Ag$_3$BaO$_6$Pb$_2$ (space group C2/m) by SOGGA -> calculated electronic band gap 0.00 eV
CoPdS$_3$ (space group R3c) by TM -> calculated electronic band gap 0.00 eV
Pb8S5Se3 (space group Cm), Cm order with 42% unlike pairs by DFT-HSE06 -> calculated electronic band gap 0.85 eV
CoNi$_4$Pt (space group Pm) by DFT-HSE06 -> calculated electronic band gap 0.00 eV
Hf2Ni3CuAl2 (space group P3m1), at 3 GPa by DFT-HSE06 -> calculated electronic band gap 0.00 eV
CuGe$_2$Mn$_5$ (space group Amm2), -2% uniaxial strain along [010] by DFT-HSE06 -> calculated electronic band gap 0.00 eV
RhPdIn2 (space group P4/mmm), started as P4/mmm (form 1) by DFT-HSE06 -> calculated electronic band gap 0.00 eV
neptunium dihydride (space group Fm$\bar{3}$m), +2.4% biaxial strain in the (001) plane by TASK (remark: not the ground state) -> calculated electronic band gap 0.00 eV